[rev-vdW-DF2 on r2SCAN+rVV10 geometries] non-crystalline CaMgSi2O6, reaction Si-O + HF → Si-F + H-O of one molecule with one Si-O bond, for cleavage of an individual 1.6 Å Si–O bond chosen for a low-lying transition state, target Si bearing 4 O, departing O shared by 1 Si and 2 Ca at 94° and 134° to that bond (remark: barely checked against measurements; a learned potential made the glass; other bonds change too; probably about 0.2 eV too low, to judge by coupled cluster on molecules; the search is unsure in glasses with a metal; includes the molecule's move from another atom, where it may react more easily; the attacked bond doesn't fully break): E_act with respect to the molecule's most favorable state next to the bond = 0.60 eV
[RPBE//r2SCAN+rVV10] H-capped 4H-SiC(11-20), reaction SiH2Cl2(g) + H* → SiH2Cl* + HCl(g) (exchange with a surface group; the molecule's Si atom gives one of its own H atoms to the leaving group, and takes the surface's) at a surface Si atom, slab area 1.07 nm² per cell (remark: not checked against measurements; a lower path may exist): activation energy from the adsorbed state = 2.84 eV, ETS relative to the separated reactants = 3.00 eV, reverse barrier height measured from the adsorbed product state = 1.74 eV, overall Ea (max. rise from any state to a later state, incl. desorption) = 3.00 eV